{"formula": "ordered PbSe0.5Te0.5", "case": "two-dimensional crystal", "xc": "HSE12", "ionization potential (IP) [eV]": 4.7}